Crystal, Symmetry, System, Method, Remark, Result
gaseous W(C2H4)(CO)5, -, name: pentacarbonyl(ethylene)tungsten, ωB97M-V//ωB97X-D3(BJ), not checked against measurements; far from the other functionals, VIE 7.72 eV; adiabatic ionization energy (AIE) 7.52 eV
TaSi2, "P6_222, no. 180", "Mg diffusion by exchange with a vacancy, substituting for Si, as a complex with a vacant Si site", RPBE on r2SCAN geometries, not checked against measurements; activation energies built on it missed their lab check, "migration energy along [001] 0.91 eV; upper limit on the migration energy for diffusion in all three dimensions 1.27 eV; highest saddle-point energy for solute jumps, relative to the most stable solute–vacancy pair 0.44 eV"
the gas-phase addition CrO2Cl2 + CH3OH → CrO(CH3O)(OH)Cl2, -, -, PW6B95-D3(BJ)//ωB97X-D3(BJ), not checked against measurements, ΔH_rxn at 298 K 45.3 kJ mol⁻¹
B2 RuAl, Pm-3m, Rh on Ru's site, RPBE, not checked against measurements, "V_rel -0.2 Å³; strain derivative of the formation energy under tensile biaxial strain in the (001) plane 2 meV/%; dE_f/dε (uniaxial stress ∥ [100], tensile ε > 0) 1 meV/%"
reduced-density amorphous InGaZnO4 (ρ = 4.75 g cm⁻³), -, "O atom (bonded to 1 In and 2 Ga; to 1 In, 1 Ga and 1 Zn without the defect; 2.60 Å from the defect) at an O vacancy (charge +2; the missing O was bonded to 1 In, 1 Ga and 1 Zn; nearest metals Ga at 2.1 Å, In at 2.5 Å, Zn at 2.5 Å, In at 3.3 Å and Ga at 3.4 Å)", r2SCAN, such values missed their lab check; a learned potential made the glass, ¹⁷O quadrupole coupling C_Q (eQV_zz/h) 4.85 MHz; asymmetry η_Q of the quadrupole coupling tensor 0.27
zinc-blende Si0.5Ge0.5, "F-43m, no. 216", "C in an interstitial position, an ordered alloy, charge -1, spin 1/2, about Cs symmetry, nucleus: Ge with 4 Si at 2.37 to 2.40 Å, 3.72 Å from the atom with the most spin, mean of 2 alike", PBEsol on HSE06 geometries, the isotropic part lacks core polarization, isotropic hyperfine coupling A_iso of the ⁷³Ge nucleus -10.1 MHz; ⁷³Ge axial hyperfine parameter b (defined by A∥ = a + 2b) -1.12 MHz
CH2CHCH on Al/Ni-terminated NiAl(110), -, -, rev-vdW-DF2, -, "shortest interfacial C–Al bond, adsorbate C to surface Al 2.00 Å; shortest interfacial C–Ni bond, adsorbate C to surface Ni 2.07 Å; largest C-H bond length inside the adsorbate 1.13 Å; longest C–C bond in the adsorbed species 1.47 Å"
INT2 for Ga–Sb cleavage by HCl in the GaSb cluster model Ga(OH)2(H2O)-SbH2 in aqueous solution, -, "3 further explicit waters, etchant at 1 mol/L, its parts already together, a path on which the metal first binds the new group; at this point: with the bond whole and a new group other than water on the metal", ωB97M-V/SMD//B3LYP-D4, -, Wiberg bond order (WBO) of the gallium–antimony bond to the leaving group 0.73; partial charge on the central Ga from IAO population analysis 0.98 e; IAO atomic charge on the departing Sb atom 0.70 e; Ga-Cl Wiberg bond order (new bond) 0.84
"amorphous mixed oxide of indium, gallium and zinc in the atomic proportions 2:1:1", -, "Ga atom (bonded to 4 O; 3.86 Å from the defect) at interstitial H (charge -1; as a hydroxyl; nearest metals Ga at 2.4 Å, Zn at 2.6 Å, Ga at 2.6 Å, Ga at 2.6 Å and In at 2.9 Å)", r2SCAN, "such values missed their lab check; a learned potential made the glass; the structure isn't a minimum in HSE06; metals trap two of the electrons, and in HSE06 such forms are almost never as stable as charge +1; includes a lasting rearrangement of the glass; the sign means little, as η is near 1", ⁷¹Ga NMR quadrupolar coupling parameter C_Q 20.6 MHz; asymmetry η_Q of the quadrupole coupling tensor 0.95
"amorphous mixed oxide of indium, gallium and zinc in the atomic proportions 5:1:3", -, "O atom (bonded to 3 In and 1 Zn; 2.80 Å from the defect) at an O vacancy holding one H (charge +1; as H on metal; the missing O was bonded to 3 In and 1 Zn; nearest metals In at 2.0 Å, In at 2.2 Å, Zn at 2.2 Å, In at 2.7 Å and In at 3.5 Å)", r2SCAN, "such values missed their lab check; a learned potential made the glass; the sign means little, as η is near 1", ¹⁷O quadrupole coupling C_Q (eQV_zz/h) 1.32 MHz; asymmetry η_Q of the quadrupole coupling tensor 0.94
gaseous SiF3(OSiH3), -, name: trifluoro(siloxy)silane, PBE0-D3(BJ)//ωB97X-D3(BJ), not checked against measurements, VIE 12.03 eV; adiabatic ionization energy (AIE) 11.05 eV
gas-phase dissociative ionization e⁻ + GaMe2F → GaMeF + CH3⁺ + 2 e⁻, -, -, B2GP-PLYP-D3(BJ)//ωB97X-D3(BJ), not checked against measurements, 0 K thermochemical threshold energy 12.94 eV
Ge dangling bond back-bonded to three Si atoms near the SiO2/relaxed Si0.75Ge0.25(001) interface, -, "0.5 Å into the Si0.75Ge0.25 from interface 2, total charge 0, reaction: Ge• + H2 → Ge-H + H", r2SCAN+rVV10, "one path at one site in one model; the released atom ends up bonded, not free; the same calculation in HSE06 missed its lab check", "ΔE_TS vs. DB⁰ + H2(g) 0.87 eV; E_FS − E(DB⁰) − E(H2, gas) -0.01 eV; ΔE_rxn (separated reactants → separated products) 1.31 eV"
Ru substituting for one Co atom at a depth of 4.1 Å in Al/Co-terminated CoAl(110), -, -, BEEF-vdW on rescaled rev-vdW-DF2 geometries, the same calculation in rev-vdW-DF2 missed its lab check on pure metals, "reaction energy for substituting Ru for Co, consuming solid Ru and forming ferromagnetic solid Co -0.16 eV"
Co, "P6_3/mmc, no. 194", "cleavage along a (0001) plane doped with Ni at Co sites, Γ_Ni = 4.78 nm⁻² (1 per 4 primitive 2D cells), cell charge q = 0, cleaved between atomic planes spaced by 1.98 Å", r2SCAN+rVV10 on rescaled PBEsol geometries, not checked against measurements, "rigid ΔW_sep per Ni atom (doped minus pure crystal) -0.01 eV; peak tensile stress in unrelaxed cleavage, approximated by the stress at PBEsol's peak-stress opening 36.1 GPa; relative change in cohesive strength vs. the pure crystal (estimated at the separation where the PBEsol traction peaks) -2.0 %"
BAs, "F-43m, no. 216", "γ-line for a rigid shift of 1/2[1-10] on the (111) plane, on the shuffle plane, slip plane compressed equibiaxially by 2%", HSE06 on r2SCAN geometries, not checked against measurements, "unstable stacking-fault energy, relaxed only along the normal 3387 mJ/m²"
zinc-blende AlP, F-43m, "Sb on Al's site, neutral, 1e20 defects/cm³", HSE06 (partly with r2SCAN force constants) + T-matrix and Boltzmann transport, "the same calculation in r2SCAN missed its lab check; from a small supercell, whose images affect the defect strongly; rough, as an atom is too loosely held to be harmonic; the force constants are rough", κ_ph at room temperature for a 20 nm phonon-boundary scattering length 9.79 W/mK; κ_ph at room temperature for a 100 nm phonon-boundary scattering length 16.7 W/mK; κ_ph at room temperature for a 1000 nm phonon-boundary scattering length 21.6 W/mK
HfO2/SiO2 on a (110)-oriented silicon substrate, -, O atom (bonded to 2 Si at 1.62 Å with an angle of 126°; 2.5 Å from the defect's centre; 2.5 Å into the amorphous SiO2 from the Si/SiO2 interface at the channel's upper face) at an O vacancy (charge 0; 2.5 Å into the amorphous SiO2 from the Si/SiO2 interface at the channel's upper face) in a stack, HSE06 ΔSCF, atoms' shifts narrowly missed their lab check; one small model of the interface, O 1s chemical shift relative to the same atom in the absence of the defect -0.33 eV
gas-phase reaction e + TaF5 → TaF4 + F⁺ + 2e, -, -, PBE0-D3(BJ)//ωB97X-D3(BJ), not checked against measurements, 0 K thermochemical threshold energy 23.31 eV
reaction Ti(CH3CH(CH3)O)2* → Ti(CH3CH(CH3)O)* + CH3CH(CH3)O* on Si-terminated C49-TiSi2(021) (axes a < c < b), -, -, harmonic transition-state theory on optB88-vdW//rev-vdW-DF2, the same calculation in rev-vdW-DF2 missed its lab check on barriers; the surface itself rearranges, log10 k_f(200 °C) in s⁻¹ 7.1; log10 k_f(300 °C) in s⁻¹ 8.2; log10 k_f(400 °C) in s⁻¹ 9.0
beta-Si3N4, -, "Fe at the Si position, charge +1, spin 5/2, about Cs symmetry, nucleus: N with 2 Si at 1.70 to 1.72 Å and 1 Fe at 1.84 Å, 1.84 Å from the atom with the most spin, mean of 2 alike", r2SCAN on HSE06 geometries, a state with opposed spins is lower; not HSE06's ground state, ¹⁴N quadrupole coupling constant e²qQ/h -1.03 MHz; local spin population from Voronoi analysis 0.165 electrons
gas-phase reaction GeH3(tBu) → GeH3 + tBu, -, -, PBE0-D3(BJ), -, enthalpy of bond dissociation at 298 K 273.7 kJ mol⁻¹; reaction entropy at 298 K and 1 bar 189 J/(mol K)
WO3, "P2_1/c, no. 14", "N in an interstitial position, Δμ_i = 0 for all elements, relative to the elemental phases", HSE06, a lower state may be missing; not checked against measurements, "E_form (E_F at midgap) 1.54 eV; preferred defect charge q with the electron chemical potential at mid-gap 3 e; defect formation energy ΔH_D,q (q = +3, E_F = E_V) -3.12 eV; defect formation energy ΔH_D,q (q = +1, E_F = E_V) 1.34 eV; defect formation energy ΔH_D,q (q = 0, E_F = E_V) 3.86 eV"
BH/Ru(10-11), -, A = 0.93 nm², rev-vdW-DF2, -, Φ(θ = 1.1 nm⁻²) 5.27 eV; average Bader charge per adsorbate at a coverage of 1.1 nm⁻² -0.14 e; Φ(θ = 4.3 nm⁻²) 5.38 eV; average Bader charge per adsorbate at a coverage of 4.3 nm⁻² -0.13 e; Φ(θ = 7.6 nm⁻²) 5.62 eV; average Bader charge per adsorbate at a coverage of 7.6 nm⁻² -0.05 e
hydroxylated (0001) surface of α-quartz SiO2 with 9.7 geminal silanol groups nm⁻², -, "etch step (*O)2Si(OH)2 + HF(g) + H2O(g) → (*O)SiF(OH)2 + *OH + H2O(g) (HF breaking the Si-O back bond, with H2O as the proton's relay), cell area 1.44 nm²", rev-vdW-DF2//r2SCAN+rVV10, not checked against measurements; a better way to the gas may need less, desorption energy of the volatile product 0.59 eV
beta-Ga2O3, C2/m, "vacancy of Ga, on the Ga site with 4 O neighbours at a mean 1.84 Å, net spin 2 μB at charge -1 and 1 μB at charge -2, in a metastable form at charge -1", HISS + one-dimensional multiphonon theory with HSE06 coupling, "one charge is never the lowest (negative U); the host also self-traps holes; from an extrapolated curve; near or past the s-wave limit, so it only shows fast capture; depends on where the coupling is taken; such values missed their lab check badly, and real capture can be far faster", "direct nonradiative multiphonon hole capture cross section at room temperature, initial charge state -2 1.7e-14 cm²"
an O vacancy near the interface of amorphous HfO2 on amorphous InGaZn4O7, -, "1.8 Å into the amorphous InGaZn4O7 from interface 1, total charge +1, reaction: H in the O vacancy → the vacancy + H on a nearby anion", r2SCAN, one path at one site in one model; the products have a lower arrangement; not checked against measurements, activation energy of the reverse reaction 0.81 eV; energy of reaction (final minus initial state) 0.42 eV
elementary step Mo(NH3)Cl5* → MoCl5* + NH3* on the Mo/N termination of β-Mo2N(001), -, -, optB88-vdW//rev-vdW-DF2, "the same calculation in rev-vdW-DF2 missed its lab check; only an estimate, as no saddle converged", activation energy from the adsorbed reactant 0.51 eV
gaseous MoSCl⁺, -, "triplet, cation of: chlorosulfidomolybdenum", ωB97M-V//ωB97X-D3(BJ), "the singlet is spin-contaminated, so the true gap is probably about twice this", ΔE_elec(singlet − triplet) 0.38 eV
the reaction Ir(acac)(CO)2(g) + 3 O3(g) → Ir(s) + 7 CO(g) + 7/2 H2(g) + 3 O2(g), -, acac: acetylacetonate, CCSD(T) with measured sublimation enthalpies, -, ΔH_298K for the reaction -5.62 eV
cubic In2O3, -, "Al at the In position, charge +1, spin 1/2, on the In site with 6 O at a mean 2.19 Å, about C2 symmetry, nucleus: Al with 6 O at 1.93 to 2.00 Å, part of the defect, 1.93 Å from the atom with the most spin", r2SCAN on HSE06 geometries, "the sign means little, as η is near 1", ²⁷Al C_Q 2.33 MHz
rock-salt MgO with 4 Be for Mg in 16 formula units, -, "one quasi-random cell, (001) film at +2% biaxial strain, space group P1, pseudocubic axes a ≤ b", PBEsol on r2SCAN+rVV10 geometries, not checked against measurements, "avg. Be Born effective charge (BEC, aa component) 1.82 e; average Born effective charge of Be along the b axis 1.84 e; Born effective charge along c averaged over all Be ions 1.83 e; avg. Mg Born effective charge (BEC, aa component) 1.99 e; average Born effective charge of Mg along the b axis 1.99 e; Born effective charge along c averaged over all Mg ions 1.97 e"